Calculated properties

ωB97M-V//ωB97X-D3(BJ) predicts that the gas-phase dissociation OsOF3⁻ → OsF3 + O⁻ (remark: not checked against measurements; unsure, as CCSD(T) disagrees) has a dissociation energy (T = 0 K) of 7.17 eV. ωB97M-V//ωB97X-D3(BJ) gives the gas-phase dissociation PbMe2⁻ → PbMe + CH3⁻ (remark: not checked against measurements) a dissociation energy (T = 0 K) of 2.46 eV.